Simulation summary

InSc₃Al₂N₆ (Cm) by DFT (LDA) (remark: doubtful: it includes the strain energy of another functional's geometry) -> formation energy -1.62 eV atom⁻¹
MoWO₅ (I4mm) by DFT-PBE -> formation energy -1.87 eV atom⁻¹
CdMg3O4 (P4mm) by MACE-MPA-0 (machine-learned potential) (remark: doubtful: it includes the strain energy of another functional's geometry) -> formation energy -1.94 eV atom⁻¹
HgZnSeTe (R3m) by DFT-PBE -> formation energy -0.32 eV atom⁻¹
Ba₃HfTi₂O₉ (Amm2) by revPBE (remark: doubtful: it includes the strain energy of another functional's geometry) -> formation energy -2.94 eV atom⁻¹
CaHfCu₁₀ (P6/mmm) by vdW-DF2 (remark: doubtful: it includes the strain energy of another functional's geometry) -> formation energy -0.04 eV atom⁻¹
FeMn7C2 (P4/mmm) by DFT-PBEsol (remark: doubtful: it includes the strain energy of another functional's geometry) -> formation energy 0.00 eV atom⁻¹
Mn₄PbCr₃O₁₂ (Im3̄) by PBE+U -> formation energy -1.90 eV atom⁻¹